Task: estimate the r2SCAN meta-GGA result for TlIF6 (No. 166).
Answer: Vzz at the Tl nucleus 4.68 ×10²¹ V/m², thallium electric field gradient (EFG) asymmetry parameter 0.00, Vzz at the I nucleus -0.32 ×10²¹ V/m², iodine electric field gradient (EFG) asymmetry parameter 0.00, magnitude of the I quadrupole coupling constant 5.29 MHz and max. NQR freq. (I) 1.59 MHz

Task: estimate the r2SCAN meta-GGA result for intermetallic Ti4Rh5Cu (No. 123).
Answer: Vzz at the Cu nucleus 2.88 ×10²¹ V/m², copper electric field gradient (EFG) asymmetry parameter 0.00, magnitude of the Cu quadrupole coupling constant 15.3 MHz and max. NQR freq. (Cu) 7.67 MHz

Q: What does r2SCAN meta-GGA give for intermetallic LaAu5Ga2 (No. 71)?
A: The Vzz at the La nucleus is 8.32 ×10²¹ V/m², the lanthanum electric field gradient (EFG) asymmetry parameter is 0.89, the magnitude of the La quadrupole coupling constant is 41.5 MHz, the max. NQR freq. (La) is 8.13 MHz, the Vzz at the Ga nucleus is 7.02 ×10²¹ V/m² and the gallium electric field gradient (EFG) asymmetry parameter is 0.38.

Task: estimate the r2SCAN meta-GGA result for TaSrO2N (No. 20).
Answer: Vzz at the Sr nucleus 3.25 ×10²¹ V/m², strontium electric field gradient (EFG) asymmetry parameter 0.37, magnitude of the Sr quadrupole coupling constant 24.0 MHz, max. NQR freq. (Sr) 3.95 MHz, Vzz at the Ta nucleus 13.8 ×10²¹ V/m² and tantalum electric field gradient (EFG) asymmetry parameter 0.38